DFT results

h-BN (space group P63/mmc) was studied in DFT (LDA), where its average electron effective mass equals 0.48 mₑ. Fr3HF2 (space group P-3m1) was studied in DFT (r2SCAN), where its average electron effective mass equals 0.39 mₑ. PbTa2O6 (space group P-31m) was studied in rSCAN, where its average electron effective mass equals 0.89 mₑ. Within r²SCAN+D3(BJ), Cu4CdHgCl8 (space group Amm2) is found to have an average electron effective mass of 0.35 mₑ. CClN (space group R3m) was studied in rVV10, where its average electron effective mass equals 1.00 mₑ. CaAl2ZrO6 (space group R32) was studied in DFT (PBEsol), where its average electron effective mass equals 1.70 mₑ. PbSnS2 (space group Amm2) (biaxial ε_∥ = -0.5%, (001) plane) was studied in MS0, where its average electron effective mass equals 0.21 mₑ. Within DFT (LDA), beta-oxygen (O) (biaxial ε_∥ = +1%, (0001) plane) is found to have an average electron effective mass of 2.59 mₑ. Sr2HfSnO6 (space group Fm-3m) (at 10 GPa) was studied in TASK, where its average electron effective mass equals 0.41 mₑ. Within HISS, LiLuNiGe (space group F-43m) is found to have an average electron effective mass of 0.39 mₑ. C6H5ClN2 (space group P-1) was studied in r²SCAN+D3(BJ) (remark: doubtful), where its average electron effective mass equals 8.54 mₑ. Within DFT (PBEsol), MgCd2Hg2S5 (space group R3m) (pressure: 8 GPa) is found to have an average electron effective mass of 0.09 mₑ. ZnCoAl4O8 (space group F-43m) was studied in DFT (PBEsol), where its average electron effective mass equals 2.65 mₑ. Within DFT (r2SCAN), PbHfO3 (space group Ima2) is found to have an average electron effective mass of 0.42 mₑ. Within DFT (PBEsol), Na5CuO2Te (space group P4/mmm) (shear strain of +1.2% between the [100] and [001] directions) is found to have an average electron effective mass of 0.47 mₑ. C2H4N2Se2 (space group P2_1/c) (pressure: 2 GPa) was studied in rVV10 (remark: doubtful), where its average electron effective mass equals 1.40 mₑ. Within OFR2, Zn3CrO6 (space group R3) is found to have an average electron effective mass of 0.51 mₑ. KInP2S7 (space group C2) (pressure: 0.5 GPa) was studied in hybrid DFT (HSE06), where its average electron effective mass equals 1.43 mₑ. Within rSCAN, C12H6N2O2S2 (space group P21/c) (at 6 GPa) (remark: doubtful) is found to have an average electron effective mass of 1.39 mₑ. Within rev-vdW-DF2, a sheet of WMo2S6 (+3% biaxial strain in its plane) is found to have an average electron effective mass of 0.33 mₑ. Within DFT (PBEsol), Cd3Pb5O8 (space group Cm) is found to have an average electron effective mass of 1.02 mₑ. Within r²SCAN+D3(BJ), C16H22O8 (space group P-1) (pressure: 2 GPa) (remark: doubtful) is found to have an average electron effective mass of 7.77 mₑ. InAl3B2N6 (space group P3m1) (pressure: 10 GPa) was studied in GLLB-SC, where its average electron effective mass equals 0.71 mₑ. Within DFT (PBEsol), Al3GaSe6 (space group Cm) (biaxial ε_∥ = +3%, (001) plane) (remark: doubtful) is found to have an average electron effective mass of 0.42 mₑ.